First-principles data

r2SCAN meta-GGA run on SmGdV2O8 in I-4m2 finished: avg. Bader vol. (Sm) = 14.7 Å^3, avg. Bader vol. (Gd) = 14.0 Å^3, avg. Bader vol. (V) = 7.5 Å^3, avg. Bader vol. (O) = 15.4 Å^3
r2SCAN+rVV10 run on FrGdPo2 in R-3m finished: Po-site Vzz = 0.37 ×10²¹ V/m², asymmetry parameter η of the Po EFG tensor = 0.22
r2SCAN meta-GGA run on Sc2Cu2Sn in Cmmm finished: reflectivity (450 nm) = 44 %, reflectivity (550 nm) = 50 %, reflectivity (633 nm) = 52 %, reflectivity (650 nm) = 52 %
r2SCAN+rVV10 run on Ca3PbI8 in R-3m finished: computed energy gap = 3.45 eV
r2SCAN meta-GGA run on RhZn2 in Fddd finished: bare plasma frequency ωpl = 5.08 eV, rms band velocity at the Fermi level = 5.86 ×10⁵ m/s, product of resistivity and mean free path = 11.7 ×10⁻¹⁶ Ω m², ħω_p,min = 3.90 eV, ωp,max = 5.93 eV, electrical resistivity times electron mean free path (ρ·λ) for transport along the best axis = 8.85 ×10⁻¹⁶ Ω m²
r2SCAN meta-GGA run on Ag5Au6In in Immm finished: ΔHf = -0.10 eV atom⁻¹
r2SCAN+rVV10 run on Ba2Sb2S5 in Ima2 finished: computed minimum direct band gap with spin-orbit coupling = 0.98 eV
r2SCAN meta-GGA run on SrPtNpO6 in P-31c finished: atomic volume = 15.0 Å3/atom